the vapor-phase oxidative addition (OA) step RhH(PF3)3 + SiH2Cl2 → RhH2(SiHCl2)(PF3)3 was studied in ωB97X-D3(BJ), where its reaction entropy at 298 K and 1 bar equals -191.5 J/(mol K) and its zero-point contribution to the reaction enthalpy equals 6.4 kJ/mol.
the gas-phase protolysis Cu(iPr-amd) + H2O2 → Cu(OOH) + HiPr-amd (HiPr-amd: N,N'-diisopropylacetamidine, iPr-amd: N,N'-diisopropylacetamidinate) was studied in ωB97X-D3(BJ), where its reaction entropy at 298 K and 1 bar equals 28.0 J/(mol K) and its zero-point contribution to the reaction enthalpy equals 2.9 kJ/mol.